First-principles data

cubic Cs$_{2}$NaZnF$_{6}$ (Fm$\bar{3}$m)
functional: vdW-DF-C09
remark: doubtful: the average over energy may be far from the value at the Fermi level itself, and can even change the other way
density of states within about 0.2 eV of the Fermi energy: 1.486 states/eV per atom

hexagonal Ti$_{4}$Al$_{3}$ (P6/mmm)
functional: r²SCAN+SOC
density of states within about 0.2 eV of the Fermi energy: 0.533 states/eV per atom

MoVFeAl (P4mm), on the lattice of MoMnFeAl
functional: WC
density of states within about 0.2 eV of the Fermi energy: 1.010 states/eV per atom
Fermi velocity averaged over the Fermi surface: 1.750 10⁵ m/s
spin polarization ratio near the Fermi energy: -29.50 %
largest on-site spin moment: 0.881 Bohr magnetons

tetragonal HfAgPtZn (I$\bar{4}$m2), lattice fixed to that of HfRhPtZn
functional: DFT (r2SCAN)
density of states within about 0.2 eV of the Fermi energy: 0.459 states/eV per atom
Fermi velocity averaged over the Fermi surface: 4.417 10⁵ m/s
Drude ħω_p (rms average over x, y and z): 4.197 eV
basal-plane Drude plasma energy ħω_p: 4.511 eV
ħω_p,c: 3.485 eV
direction-averaged ρλ: 14.12 10⁻¹⁶ Ω m²

cubic MoRu (Pm$\bar{3}$m)
functional: DFT (PBEsol)
remark: doubtful
density of states within about 0.2 eV of the Fermi energy: 1.948 states/eV per atom
spin polarization ratio near the Fermi energy: 16.41 %
largest on-site spin moment: 0.315 Bohr magnetons

SrMgCu2Zn2 (P-3m1)
functional: r²SCAN+SOC
density of states within about 0.2 eV of the Fermi energy: 0.422 states/eV per atom

tetragonal Ti$_{2}$HfVGe$_{2}$ (P$\bar{4}$m2)
functional: hybrid DFT (HSE06)
density of states within about 0.2 eV of the Fermi energy: 0.540 states/eV per atom

orthorhombic Ga$_{4}$NPAs$_{2}$ (Amm2)
functional: OFR2
density of states within about 0.2 eV of the Fermi energy: 0.093 states/eV per atom

tetragonal LaLuP$_{2}$ (P4/mmm)
functional: WC
density of states within about 0.2 eV of the Fermi energy: 0.116 states/eV per atom

orthorhombic RhAl$_{2}$ (Cmcm)
functional: HSE12s
density of states within about 0.2 eV of the Fermi energy: 0.221 states/eV per atom

CuTlTe2 (I-42d), -1.5% biaxial strain in the (001) plane
functional: DFT-LDA
density of states within about 0.2 eV of the Fermi energy: 0.101 states/eV per atom
strain energy E$_{s}$: 2.335 meV per atom
half-trace of the in-plane stress tensor (compression negative): -0.848 GPa

trigonal BaCaCu$_{2}$Zn$_{2}$ (P$\bar{3}$m1)
functional: DFT-LDA
density of states within about 0.2 eV of the Fermi energy: 0.609 states/eV per atom

L12 TiRh$_{3}$, +3% strain applied along the [111] axis
functional: DFT (r2SCAN)
density of states within about 0.2 eV of the Fermi energy: 0.883 states/eV per atom
Fermi velocity averaged over the Fermi surface: 4.184 10⁵ m/s
strain energy E$_{s}$: 16.25 meV per atom
applied uniaxial stress (σ > 0 for tension): 12.06 GPa

monoclinic RuPt$_{5}$ (C2/m)
functional: hybrid DFT (HSE06)
density of states within about 0.2 eV of the Fermi energy: 0.956 states/eV per atom

hexagonal ScAg$_{2}$Zn$_{3}$ (P6/mmm)
functional: TM
density of states within about 0.2 eV of the Fermi energy: 0.458 states/eV per atom

tetragonal Sc$_{2}$HfCu (P4/mmm), -1% strain applied along the [001] axis
functional: hybrid DFT (HSE06)
density of states within about 0.2 eV of the Fermi energy: 0.888 states/eV per atom
Fermi velocity averaged over the Fermi surface: 2.975 10⁵ m/s
strain energy E$_{s}$: 0.586 meV per atom
applied uniaxial stress (σ > 0 for tension): -1.051 GPa